1. (101) surface of α-cristobalite SiO₂ with 4.9 Q³ silanols/nm², band of the bend of SiH bonded to two N and O (the higher in wavenumber of 2 such; one mode per cell) at the reacting site after the step Hf-O-H* + SiH(NMe2)3 → Hf-O-SiH(NMe2)2* + HNMe2 (earlier: HfCl4 binds at O-H and loses Cl as HCl, then H2O replaces the grafted group's Cl with OH, releasing HCl (three times)), 1.6 nm² cell: GGA-PBEsol (remark: such values missed their lab check in r2SCAN+rVV10; the product may have lower forms) harmonic vibrational wavenumber ν̃ 825 cm-1